{"formula": "Hf4CN3", "sg": "C2/m, monoclinic", "case": "C2/m ordered phase, 42% dissimilar pairs", "xc": "PET-OMAD-S (machine-learned potential)", "formation energy [eV/atom]": -1.76}
{"formula": "WVC", "sg": "Pna2_1, orthorhombic", "xc": "PBEsol", "remark": "doubtful: it includes the strain energy of another functional's geometry", "formation energy [eV/atom]": -0.36}
{"formula": "Rb2AuInI6", "sg": "Fm-3m", "xc": "LDA", "formation energy [eV/atom]": -1.18}
{"formula": "wurtzite boron monophosphide", "xc": "PBE", "formation energy [eV/atom]": -0.45, "lab value": "BP (cubic, F-43m): formation enthalpy -27.6 kcal/mol (298 K)"}
{"formula": "ordered Cd0.2Zn0.8S", "sg": "R3m, rhombohedral", "xc": "PBEsol", "formation energy [eV/atom]": -0.76}
{"formula": "Cs3Cl2Br", "sg": "Immm", "xc": "SCAN", "remark": "doubtful: it includes the strain energy of another functional's geometry", "formation energy [eV/atom]": -2.21}
{"formula": "BiVSe4", "sg": "P-6m2, hexagonal", "xc": "LDA", "remark": "doubtful: the cell isn't fully relaxed", "formation energy [eV/atom]": -0.20}
{"formula": "YFe4Al8", "sg": "I4/mmm", "xc": "r2SCAN", "remark": "doubtful: it includes the strain energy of another functional's geometry", "formation energy [eV/atom]": -0.39}